Calculations on magnesium cadmium oxide (Mg5CdO6) (C2/m) with DFT (r2SCAN) yield an average volume per atom of 9.9 Å^3/atom. Calculations on Sr7Al12TaO24Se2 (P1) with DFT (r2SCAN) yield an average volume per atom of 17.3 Å^3/atom. With DFT (r2SCAN), we obtain for SrPdIn (Pnma) an average volume per atom of 24.9 Å^3/atom. Calculations on BaSr4O5 (R-3m) with DFT (r2SCAN) yield an average volume per atom of 17.9 Å^3/atom.